First-principles data

When MnAl (201) [P4/mmm] deposited on CaP (10-10) [P-62m] is calculated with r2SCAN+rVV10 with HSE06 band edges (remark: this method failed a lab check: a barrier's change between two metals on one substrate), the electron barrier is 0.336 eV and the hole barrier is 0.691 eV.

When RuB2 (100) [Pmmn] deposited on CaZn2P2 (0001) [P-3m1] is calculated with r2SCAN+rVV10 with HSE06 band edges (remark: this method failed a lab check: a barrier's change between two metals on one substrate), the electron barrier is 0.543 eV and the hole barrier is 0.953 eV.

When Au (100) [Fm-3m] deposited on InPS4 (100) [I-4] is calculated with r2SCAN+rVV10 with HSE06 band edges (remark: this method failed a lab check: a barrier's change between two metals on one substrate), the electron barrier is 1.88 eV and the hole barrier is 1.59 eV.

When MgAg (111) [Pm-3m] deposited on LaOF (101) [P4/nmm] is calculated with r2SCAN+rVV10 with HSE06 band edges (remark: this method failed a lab check: a barrier's change between two metals on one substrate), the electron barrier is 2.38 eV and the hole barrier is 4.01 eV.